Calculated properties

[rev-vdW-DF2//r²SCAN+rVV10] amorphous Si3N4, surface groups: 4.3 NH2/nm² + 4.3 NH/nm², reaction WF6 → WF5* + F* at a full inhibitor layer of acetylacetone (enol) (bound by Hacac + NH2* → C5H7O2* + NH3; 3.4 per nm²), in-plane cell area 1.16 nm² (remark: not checked against measurements; its edge-sharing tetrahedra may be unusually reactive; one patch of a glass that a learned potential made; the slab has a lower form): reaction energy (from the separated reactants to the adsorbed products) = 0.50 eV